Task: estimate the HSE result for GaAuYCd (F-43m, No. 216).
Answer: volume 20.7 Å³ per atom

Task: estimate the OFR2 result for WTi3 (Amm2, No. 38).
Answer: density of states within about 0.2 eV of the Fermi level 1.490 states/eV per atom and mean Fermi velocity 2.458 10⁵ m/s

Task: estimate the optB86b-vdW result for NaO3 (P21, No. 4) (remark: doubtful: it includes the strain energy of another functional's geometry).
Answer: formation energy -0.68 eV per atom

Task: estimate the rVV10 result for ZnHg2MgSe4 (R3m, No. 160) (under uniaxial strain of +2.4% in the [0001] direction).
Answer: computed band gap 0.00 eV

Q: What does PBEsol+U give for BaVPO6 (P312) (on the lattice of BaVAsO6)?
A: The mean electronic relative permittivity is 4.527 and the long-wavelength refractive index (mean over directions) is 2.127.

Q: What does PET-MAD-S 1.6 (machine-learned potential) give for MoGeP (P4/nmm, No. 129)?
A: The bulk modulus is 161 GPa.

Task: estimate the r²SCAN result for Al6Cu3ScHf2 (C2/m, No. 12).
Answer: density of states within about 0.4 eV of the Fermi level 0.373 states/eV per atom, highest zone-centre vibration of the computed cell 392.8 cm⁻¹ and energy of mixing from HfCuAl2 and ScCuAl2 in the P4/mmm structure -3.013 meV/atom

Q: What does r²SCAN give for HfReSn2S8 (C2/m)?
A: The formation energy is -0.74 eV per atom.

Task: estimate the r2SCAN-L result for Ga2NP (R3m, No. 160).
Answer: volume 15.7 Å³ per atom

Q: What does GGA-PBEsol give for AlIrLa (P-62m, No. 189)?
A: The lowest optical phonon at the zone centre (negative if imaginary) is 65.90 cm⁻¹, the resistivity from phonons at 300 K (in the basal plane) is 84.35 μΩ cm, the resistivity from phonons at 300 K (along c) is 89.90 μΩ cm, the electron-phonon coupling constant λ is 0.537 and the electrons' mean free path at 300 K is 3.307 nm.

Experimentally, AuCu (phase not stated) has a formation enthalpy of -4.46 kcal/mol (298.15 K).
Q: What does r²SCAN give for AuCu (P-3m1, No. 164)?
A: The formation energy is 0.05 eV per atom.

Task: estimate the GGA-PBEsol result for GaRhCuTi (I-4m2, No. 119) (in the TiIrRhGa lattice).
Answer: density of states within about 0.2 eV of the Fermi level 0.989 states/eV per atom, mean Fermi velocity 1.699 10⁵ m/s, Drude plasma energy (mean over directions) 2.656 eV, Drude plasma energy (in the basal plane) 2.688 eV, Drude plasma energy (along c) 2.590 eV and resistivity times mean free path, ρλ (mean over directions) 14.63 10⁻¹⁶ Ω m²